DFT results

pristine platinum (111) substrate, surface Pt atom (bonded to 9 Pt, and to 2 C of the adsorbate; 0.1 Å above the adsorbate-free surface's top heavy atom; one of 2 alike) beside intact adsorbed aniline, coverage 0.94 × 10¹⁴ cm⁻² | RPBE ΔSCF on r2SCAN+rVV10 geometries (remark: its lab check passed, but had no case like this) | core-level Pt 4f7/2 binding energy (from the Fermi level, calibrated to one measured line) 71.48 eV | core-level Pt 4f7/2 binding-energy shift (relative to the substrate's own line) 0.42 eV